DFT results

[r2SCAN ΔSCF on r2SCAN+rVV10 geometries] fluorinated monoclinic HfO2(-111), with 18.3 F per nm², surface F atom (bonded to 2 Hf; 1.1 Å below the adsorbate-free surface's top heavy atom; one of 2 alike) beside intact adsorbed SiMe3Cl, coverage 0.76 per nm² (remark: its lab check passed, but had no case like this; the surface is metastable, as it has a lower form; a bond of the surface opens): core-level F 1s binding energy (from the vacuum level of the adsorbate-free surface, calibrated to one measured line) = 692.89 eV
[HSE06 ΔSCF on r2SCAN+rVV10 geometries] a-Al₂O₃ (7.2 F/nm²), surface F atom (bonded to 2 Al; 2.4 Å below the adsorbate-free surface's top heavy atom) beside intact adsorbed BCl3, at a coverage of 0.90/nm² (remark: its lab check passed, but had no case like this; one small patch, and a learned potential made the glass; the surface is metastable, as it has a lower form; partly dissociated, with a bond stretched by over 18%; at best metastable, as a reacted form is lower; a bond of the surface opens): core-level F 1s binding energy (from the vacuum level of the adsorbate-free surface, calibrated to one measured line) = 692.99 eV
[r2SCAN ΔSCF on r2SCAN+rVV10 geometries] bare Rh(111) surface, F atom (bonded to 3 Rh of the surface; one of 2 alike) of reacted NF3 (split into N (on Rh) and 3 × F (on Rh)), at a coverage of 1.01/nm² (remark: its lab check passed, but had no case like this; other products may be lower): core-level F 1s binding energy (from the Fermi level, calibrated to one measured line) = 682.63 eV
[RPBE ΔSCF on r2SCAN+rVV10 geometries] bare Ru(0001) surface, F atom (bonded to C; one of 3 alike) of intact adsorbed CF3, at a coverage of 0.99/nm² (remark: its lab check passed, but had no case like this): core-level F 1s binding energy (from the Fermi level, calibrated to one measured line) = 685.78 eV
[r2SCAN ΔSCF on r2SCAN+rVV10 geometries] hydroxylated α-cristobalite SiO₂(101) (single silanols, 4.9 OH/nm²), F atom (bonded to Ta; F-Ta 1.87 Å; one of 4 alike) of intact adsorbed TaF5, at a coverage of 0.61/nm² (remark: its lab check passed, but had no case like this): core-level F 1s binding energy (from the vacuum level of the adsorbate-free surface, calibrated to one measured line) = 691.60 eV
[RPBE ΔSCF on r2SCAN+rVV10 geometries] Mo(110), with half a layer of O in threefold hollows (2×1), F atom (bonded to Mo; F-Mo 1.86 Å) of intact adsorbed MoF6, coverage 0.89 per nm² (remark: its lab check passed, but had no case like this; partly dissociated, with a bond stretched by over 18%; at best metastable, as a reacted form is lower; a bond of the surface opens): core-level F 1s binding energy (from the Fermi level, calibrated to one measured line) = 683.60 eV
[PBEsol ΔSCF on r2SCAN+rVV10 geometries] amorphous InGaZnO₄ bearing 6.9 OH groups per square nanometer, F atom (bonded to Mo; accepting an H bond from O; one of 4 alike) of intact adsorbed MoF6, at a coverage of 0.86/nm² (remark: its lab check passed, but had no case like this; one small patch, and a learned potential made the glass; the surface is metastable, as it has a lower form; at best metastable, as a reacted form is lower; a bond of the surface opens): core-level F 1s binding energy (from the vacuum level of the adsorbate-free surface, calibrated to one measured line) = 689.46 eV
[HSE06 ΔSCF on r2SCAN+rVV10 geometries] clean Si(100)-p(2×2) with buckled dimers, F atom (bonded to Si of the surface; F-surface Si 1.60 Å) of reacted NF3 (split into N (on Si) and 3 × F (on Si)), at a coverage of 0.85/nm² (remark: other products may be lower): core-level F 1s binding energy (from the vacuum level of the adsorbate-free surface, calibrated to one measured line) = 690.34 eV
[HSE06 ΔSCF on r2SCAN+rVV10 geometries] pristine monoclinic ZrO₂(1̄11), F atom (bonded to Zr of the surface) of reacted XeF2 (split into Xe (on Zr) and 2 × F (on Zr)), at a coverage of 0.75/nm² (remark: its lab check passed, but had no case like this; other products may be lower): core-level F 1s binding energy (from the vacuum level of the adsorbate-free surface, calibrated to one measured line) = 688.59 eV
[r2SCAN ΔSCF on r2SCAN+rVV10 geometries] pristine TiN(100), F atom (bonded to C, and to Ti of the surface; one of 2 alike) of intact adsorbed CF3COOH, at a coverage of 0.86/nm² (remark: its lab check passed, but had no case like this; at best metastable, as a reacted form is lower): core-level F 1s binding energy (from the Fermi level, calibrated to one measured line) = 689.21 eV
[PBEsol ΔSCF on r2SCAN+rVV10 geometries] β-Si3N4(0001) with 6.0 NH2 and 6.0 NH per nm², F atom (bonded to C; 1.7 Å above the adsorbate-free surface's top heavy atom; one of 3 alike) of intact adsorbed hexafluoroacetylacetone (enol), coverage 0.67 per nm² (remark: its lab check passed, but had no case like this; at best metastable, as a reacted form is lower): core-level F 1s binding energy (from the vacuum level of the adsorbate-free surface, calibrated to one measured line) = 691.74 eV
[RPBE ΔSCF on r2SCAN+rVV10 geometries] pristine NiAl(110), F atom (bonded to C) of intact adsorbed CF, at a coverage of 1.08/nm² (remark: its lab check passed, but had no case like this; at best metastable, as a reacted form is lower): core-level F 1s binding energy (from the Fermi level, calibrated to one measured line) = 684.90 eV
[r2SCAN ΔSCF on r2SCAN+rVV10 geometries] bare W(110) surface, F atom (bonded to 2 W of the surface) of adsorbed atomic F, at a coverage of 0.88/nm² (remark: its lab check passed, but had no case like this): core-level F 1s binding energy (from the Fermi level, calibrated to one measured line) = 684.23 eV
[r2SCAN ΔSCF on HSE06 geometries] SiO2 on Si(001), added F atom (bonded to 1 Si at 1.59 Å; at the interface) at a Si dangling bond (backed by two Si and one O) with added F (charge 0; 0.7 Å into the Si from the interface) in a stack (remark: atoms' shifts narrowly missed their lab check; one small model of the interface): core-level F 1s binding energy (from the valence band maximum of Si, calibrated to one measured line) = 685.60 eV
[PBEsol ΔSCF on r2SCAN+rVV10 geometries] OH-terminated 4H-SiC(0001) (one OH per surface Si atom), F atom (bonded to Hf) of intact adsorbed HfF4, at a coverage of 1.02/nm² (remark: its lab check passed, but had no case like this; an idealized termination): core-level F 1s binding energy (from the vacuum level of the adsorbate-free surface, calibrated to one measured line) = 688.78 eV
[r2SCAN ΔSCF on HSE06 geometries] Si₄O₅N₂-covered Si(001), added F atom (bonded to 1 Si at 1.60 Å; 4.1 Å into the amorphous Si4O5N2 from the interface) at a Si dangling bond (backed by two N and one O) with added F (charge 0; 4.1 Å into the amorphous Si4O5N2 from the interface) in a stack (remark: atoms' shifts narrowly missed their lab check; one small model of the interface): core-level F 1s binding energy (from the valence band maximum of Si, calibrated to one measured line) = 686.25 eV
[PBEsol ΔSCF on r2SCAN+rVV10 geometries] clean (001) face of TiSi₂ in the C54 structure, F atom (bonded to C; one of 3 alike) of intact adsorbed CF3COOH, at a coverage of 0.64/nm² (remark: its lab check passed, but had no case like this; the thin slab distorts; the surface is metastable, as it has a lower form): core-level F 1s binding energy (from the Fermi level, calibrated to one measured line) = 688.43 eV